Computed values

1. Co (space group #225), open [11-2] step on the (111) surface, stepped (132) face without reconstruction, monolayer steps, 4.9 Å terrace width, 10-coordinate Co atom counting bonds up to 2.94 Å: DFT (PBEsol) displacement Δz from the ideal bulk site along the outward normal of the vicinal surface 0.03 Å, mean signed deviation of bond lengths from their bulk values -0.3 %, ε$_{d}$ − E$_{F}$ (occupied states only) -2.14 eV, atomic magnetic moment 1.67 Bohr magnetons